At the rev-vdW-DF2 level, a free-standing 2D crystal of GeBi₂Te₄ [R3̄m, No. 166] (1 ML) shows an ionization potential of 5.37 eV.

According to DFT-PBEsol, the (010) surface of Ag2CuSn [P21/m] (6.8 Å film) has a work function of 4.51 eV.

According to DFT (r2SCAN), the (100) In₂AlP₂As surface [Imm2, No. 44] (4.2 Å thick film) has an electron affinity of 3.55 eV.

According to HSE06@PBE, a free-standing 2D crystal of Janus SnSSe (1 ML) has a calculated smallest direct gap of 2.098 eV.